compound & case & method & result \\
\hline
second intermediate in the aqueous cleavage of the Ge-O bond of GeF3-OSiH3 (a cluster model of SiGe's oxide) by H3PO4 & 3 further explicit waters, etchant at 1 mol/L, associative path; at this point: adduct & ωB97M-V/SMD//B3LYP-D4 & Wiberg bond order (WBO) of the germanium–oxygen bond to the leaving group 0.58; IAO charge on the central Ge atom 1.82 e; IAO charge on the leaving O -0.96 e \\
intermediate in the aqueous cleavage of the Ge-O bond of GeH2(GeH3)-OH (a cluster model of germanium) by H3PO4 & 3 further explicit waters, etchant at 1 mol/L, associative path; at this point: adduct & ωB97M-V/SMD//B3LYP-D4 & Wiberg bond order (WBO) of the germanium–oxygen bond to the leaving group 0.17; IAO charge on the central Ge atom 0.65 e; IAO charge on the leaving O -0.76 e \\
third saddle point along the reaction path for Ge–O bond rupture by H$_{3}$PO$_{4}$ in water-solvated GeCl(OH)$_{2}$-OGeH$_{3}$ (cluster model for GeO$_{2}$) & 3 further explicit waters, etchant at 1 mol/L, associative path; at this point: Ge-O breaks & ωB97M-V/SMD//B3LYP-D4 & Wiberg bond order (WBO) of the germanium–oxygen bond to the leaving group 0.06; IAO charge on the central Ge atom 1.62 e; IAO charge on the leaving O -0.83 e \\
second intermediate in the aqueous cleavage of the Ge-O bond of Ge(OH)3-OSi(OH)3 (a cluster model of SiGe's oxide) by acid hydrolysis with H3O⁺ & 3 further explicit waters, etchant at 1 mol/L, associative path; at this point: adduct & ωB97M-V/SMD//B3LYP-D4 & Wiberg bond order (WBO) of the germanium–oxygen bond to the leaving group 0.29; IAO charge on the central Ge atom 1.77 e; IAO charge on the leaving O -0.82 e \\
first reaction intermediate formed when the HF$_{2}$⁻ ion cleaves the Ge-O bond of GeH$_{2}$(SiH$_{3}$)-OH (a model cluster for SiGe) in aqueous solution & 3 further explicit waters, etchant at 1 mol/L, associative path; at this point: adduct & ωB97M-V/SMD//B3LYP-D4 & Wiberg bond order (WBO) of the germanium–oxygen bond to the leaving group 0.40; IAO charge on the central Ge atom 0.66 e; IAO charge on the leaving O -0.79 e; WBI of the newly formed Ge–F bond 0.33 \\
second intermediate in the aqueous cleavage of the Ge-O bond of Ge(OH)3-OGeH3 (a cluster model of GeO2) by F⁻ & 3 further explicit waters, etchant at 1 mol/L, associative path; at this point: adduct & ωB97M-V/SMD//B3LYP-D4 & Wiberg bond order (WBO) of the germanium–oxygen bond to the leaving group 0.30; IAO charge on the central Ge atom 1.71 e; IAO charge on the leaving O -0.80 e; WBI of the newly formed Ge–F bond 0.49 \\
fourth transition state in the aqueous cleavage of the Ge-O bond of Ge(OH)3-OSiH3 (a cluster model of SiGe's oxide) by H2SO4 & 3 further explicit waters, etchant at 1 mol/L, its parts already together, associative path; at this point: Ge-O breaks & ωB97M-V/SMD//B3LYP-D4 & Wiberg bond order (WBO) of the germanium–oxygen bond to the leaving group 0.05; IAO charge on the central Ge atom 1.78 e; IAO charge on the leaving O -0.90 e \\
second transition state in the aqueous cleavage of the Ge-O bond of Ge(OH)3-OSiH3 (a cluster model of SiGe's oxide) by H2O2 (keeping its O-O bond) & 3 further explicit waters, etchant at 1 mol/L, associative path; at this point: Ge-O breaks and H transfer & ωB97M-V/SMD//B3LYP-D4 & Wiberg bond order (WBO) of the germanium–oxygen bond to the leaving group 0.35; IAO charge on the central Ge atom 1.71 e; IAO charge on the leaving O -0.88 e \\